[PBEsol on rescaled r2SCAN geometries] Ti (space group #194), freestanding [21̄1̄0]-oriented nanowire, 0.61 nm in diameter,, 5 atoms per unit cell, T = 300 K, transport along the wire axis (remark: not checked against measurements; partly reconstructed from the ideal cut): ballistic-limit conductance (chemical potential shift Δμ = -0.2 eV) = 3.22 G₀, ballistic-limit conductance (chemical potential shift Δμ = -0.1 eV) = 3.17 G₀, ballistic-limit conductance (chemical potential shift Δμ = +0.1 eV) = 3.52 G₀, ballistic-limit conductance (chemical potential shift Δμ = +0.2 eV) = 3.23 G₀